{"compound": "bare Pt(111) vs. a-HfO2 (6.7 OH/nm²)", "system": "initial uptake of MoO2Cl2 after the inhibitor (dimethylamino)trimethylsilane (100 Pa; a layer with a one-molecule gap in each cell wherever it stays), partial pressure of the precursor: 10 Pa", "method": "transition-state theory on r2SCAN+rVV10 (no better than guessing on published processes)", "remark": "this method missed its lab check on sticking probabilities; first steps on ideal surfaces, not a film's selectivity; one patch of a glass that a learned potential made; this approach missed its lab check on selectivity; uptake on Pt(111) may be too high", "decadic logarithm of the uptake rate ratio r(Pt(111))/r(HfO2) at 250 °C": 0.0}